Simulation summary

V4GaSi (space group P4/mmm, #123) by PBEsol -> formation energy per atom -0.4 eV per atom
Ba2CuZnSn2 (space group P-6m2, #187) by HSE06 (remark: doubtful: it includes the strain energy of another functional's geometry) -> formation energy per atom -0.5 eV per atom
NaInS2 (space group R-3m, #166) by r²SCAN -> formation energy per atom -1.1 eV per atom
RbCaSbI6 (space group P312) by HSE06 -> formation energy per atom -1.2 eV per atom
BeAg2SiTe4 (space group I-42m, #121) by r²SCAN -> formation energy per atom -0.1 eV per atom
ScGe2SbSe5 (space group P3m1) by LDA -> formation energy per atom -0.6 eV per atom
InGa3Te3S (space group P3m1, #156) by SCAN+rVV10 -> formation energy per atom -0.4 eV per atom
Zn3CdAl2P2N8 (space group P1, #1) by r²SCAN+SOC -> formation energy per atom -0.7 eV per atom
TaWTi2C4 (space group R3m, #160) by PBEsol -> formation energy per atom -0.6 eV per atom
Mo2PtNi (space group P4/mmm, #123) by HSE06 (remark: doubtful: it includes the strain energy of another functional's geometry) -> formation energy per atom -0.1 eV per atom
TiRuPdPt (space group Pmmm, #47) by BEEF-vdW -> formation energy per atom -0.5 eV per atom
Ga3SeS (space group P2/m, #10) by optB88-vdW -> formation energy per atom -0.4 eV per atom
ZrNbC2 (space group R-3m, #166) by PET-OMat-S (machine-learned potential) -> formation energy per atom -0.8 eV per atom
KTlCu2Br4 (space group I222, #23) by r²SCAN -> formation energy per atom -1.0 eV per atom
TiMo2Cu (space group F-43m) by HSE06 (remark: doubtful: it includes the strain energy of another functional's geometry) -> formation energy per atom 0.1 eV per atom
ScY2AlN4 (space group P2/m) by LDA (remark: doubtful: it includes the strain energy of another functional's geometry) -> formation energy per atom -2.1 eV per atom